When a (100) slab of TiMoCu in P4/nmm (film thickness 6.2 Å) is calculated with DFT-LDA, the average DOS within approximately ±0.2 eV of the Fermi level is 1.190 states/eV per atom.

When HfNb4N5 in I4/m is calculated with hybrid DFT (HSE06), the average DOS within approximately ±0.2 eV of the Fermi level is 0.252 states/eV per atom.

When the (10-11) surface of Co2Al3 in R-3m (7.1 Å film) is calculated with hybrid DFT (HSE06), the average DOS within approximately ±0.2 eV of the Fermi level is 0.301 states/eV per atom, the spin polarization near the Fermi level is -4.68 % and the maximum atom-resolved spin moment is 1.903 μB.

We ran DFT-LDA on the (110) surface of FeCr2Se4 in C2/m (13.6 Å film) and found that its average DOS within approximately ±0.2 eV of the Fermi level is 0.868 states/eV per atom, its spin polarization near the Fermi level is -6.71 % and its maximum atom-resolved spin moment is 3.107 μB.

We ran r2SCAN-L on CaHf4Zn5 in P4/mmm and found that its average DOS within approximately ±0.2 eV of the Fermi level is 0.387 states/eV per atom.

When the (10-10) surface of HfPdSi in P-62m (7.6 Å film) is calculated with DFT (r2SCAN), the average DOS within approximately ±0.2 eV of the Fermi level is 0.392 states/eV per atom.

We ran DFT (r2SCAN) on a (010) slab of Y6RuRh5 in Cmmm (film thickness 14.3 Å) and found that its average DOS within approximately ±0.2 eV of the Fermi level is 0.557 states/eV per atom.

When a (100) slab of AuSn5Sb4 in I4/mmm (film thickness 8.5 Å) is calculated with optB88-vdW (remark: doubtful), the average DOS within approximately ±0.2 eV of the Fermi level is 0.452 states/eV per atom.

We ran DFT (r2SCAN) on FeIr2Pd in R3m and found that its average DOS within approximately ±0.2 eV of the Fermi level is 1.124 states/eV per atom, its mean magnitude of the group velocity on the Fermi surface is 3.259 10⁵ m/s, its spin polarization near the Fermi level is 14.14 % and its maximum atom-resolved spin moment is 2.984 μB.

When PdAuSn in I4mm is calculated with hybrid DFT (HSE06), the average DOS within approximately ±0.2 eV of the Fermi level is 0.294 states/eV per atom and the mean magnitude of the group velocity on the Fermi surface is 10.91 10⁵ m/s.

When the (11-20) surface of Hf2ZrTiN4 in P3m1 (7.7 Å film) is calculated with rev-vdW-DF2, the average DOS within approximately ±0.2 eV of the Fermi level is 0.522 states/eV per atom.

We ran r2SCAN+rVV10 on the (11-20) surface of Fe2Co3Ni2 in R3m (6.2 Å film) and found that its average DOS within approximately ±0.2 eV of the Fermi level is 0.808 states/eV per atom, its spin polarization near the Fermi level is -61.47 % and its maximum atom-resolved spin moment is 3.266 μB.

We ran DFT (r2SCAN) on TaRu3Ge2 in P4/mmm and found that its average DOS within approximately ±0.2 eV of the Fermi level is 0.530 states/eV per atom.

When a (111) slab of Sc6Sn2O in Fm-3m (film thickness 20.5 Å) is calculated with MS-PBEl, the average DOS within approximately ±0.2 eV of the Fermi level is 1.208 states/eV per atom.

When a (100) slab of Zr2WSi2 in P4/mbm (film thickness 6.7 Å) is calculated with DFT (r2SCAN), the average DOS within approximately ±0.2 eV of the Fermi level is 0.867 states/eV per atom.

When the (11-20) surface of Ta2Mo in P-3m1 (9.1 Å film) is calculated with hybrid DFT (HSE06), the average DOS within approximately ±0.2 eV of the Fermi level is 0.754 states/eV per atom.